Calculated properties

With r2SCAN+rVV10, we obtain for a short-circuited Mo(110)/Hf₀.₅Zr₀.₅O₂(001)/Mo(110) capacitor with a polar Pca2_1 film (8 cation planes thick, ordered alloy, bcc Mo strained to fit the film, single domain, polarization counted from cubic fluorite, with Sn in place of all the outermost cations at its top interface, polarized away from the top interface, planes counted from the interface that the polarization points away from) (remark: not checked against measurements; an interface reacted) a plane-resolved DOS at E = E_F in cation plane no. 1 of 0.063 per eV per cation, a plane-resolved DOS at E = E_F in cation plane no. 2 of 0.0053 per eV per cation, a plane-resolved DOS at E = E_F in cation plane no. 3 of 0.00055 per eV per cation, a plane-resolved DOS at E = E_F in cation plane no. 4 of 5.1e-05 per eV per cation, a plane-resolved DOS at E = E_F in cation plane no. 5 of 4.3e-05 per eV per cation and a plane-resolved DOS at E = E_F in cation plane no. 6 of 0.00057 per eV per cation.